Calculations on Zr2Au3Al5 (space group Cmc21) with r2SCAN yield an average QTAIM atomic volume of Zr of 15.6 Å³, an average QTAIM atomic volume of Au of 33.0 Å³ and an average QTAIM atomic volume of Al of 9.2 Å³.